DFT results

compound; space group; method; result
ordered Y2ZnIn0.5Al0.5; R-3m, No. 166; r2SCAN; "elastic constant (C11) 132 GPa; elastic constant (C12) 37.5 GPa; elastic constant (C13) 26.9 GPa; elastic constant (C33) 141 GPa; elastic constant (C44) 35.0 GPa; elastic constant (C14) -17.2 GPa"
MnGe2F6; P21/c, No. 14; r2SCAN+U; elastic constant (C46) 0.5 GPa
intermetallic Sc3Ga2Al4; C2/m, No. 12; r2SCAN; elastic constant (C46) 6.3 GPa
C6H8MnN10O2; Aea2, No. 41; r2SCAN+rVV10; "elastic constant (C11) 51.0 GPa; elastic constant (C12) 13.6 GPa; elastic constant (C13) 36.6 GPa; elastic constant (C22) 77.9 GPa; elastic constant (C23) 10.6 GPa; elastic constant (C33) 40.1 GPa"
intermetallic KGa; Pnma, No. 62; r2SCAN; "elastic constant (C44) 1.6 GPa; elastic constant (C55) 9.2 GPa; elastic constant (C66) 4.4 GPa"
tantalum niobium selenide (Ta2NbSe4); C2/m, No. 12; r2SCAN; "elastic constant (C11) 164 GPa; elastic constant (C12) 50.9 GPa; elastic constant (C13) 53.5 GPa; elastic constant (C22) 153 GPa; elastic constant (C23) 66.0 GPa; elastic constant (C33) 205 GPa"
barium magnesium manganese selenide (BaMg2MnSe4); Cmcm, No. 63; r2SCAN+rVV10; "elastic constant (C44) 6.7 GPa; elastic constant (C55) 31.0 GPa; elastic constant (C66) 32.4 GPa"
bismuth manganese oxide (Bi3MnO7); Pm, No. 6; r2SCAN+U; "elastic constant (C11) 131 GPa; elastic constant (C12) 53.6 GPa; elastic constant (C13) 62.0 GPa; elastic constant (C22) 204 GPa; elastic constant (C23) 60.5 GPa; elastic constant (C33) 157 GPa"
intermetallic Ca4Pt2Cu; R-3m, No. 166; r2SCAN; "elastic constant (C11) 83.5 GPa; elastic constant (C12) 42.2 GPa; elastic constant (C13) 38.6 GPa; elastic constant (C33) 77.9 GPa; elastic constant (C44) 28.2 GPa; elastic constant (C14) 3.4 GPa"
niobium oxide (NbO2); I41/a, No. 88; r2SCAN; elastic constant (C16) -4.6 GPa
hafnium chromium phosphide (HfCrP); Pnma, No. 62; r2SCAN; "elastic constant (C44) 126 GPa; elastic constant (C55) 111 GPa; elastic constant (C66) 139 GPa"
silver phosphide (AgP2); P21/c, No. 14; r2SCAN; "elastic constant (C44) 41.4 GPa; elastic constant (C55) 48.2 GPa; elastic constant (C66) 25.2 GPa; elastic constant (C15) 4.4 GPa; elastic constant (C25) -4.8 GPa; elastic constant (C35) -20.1 GPa"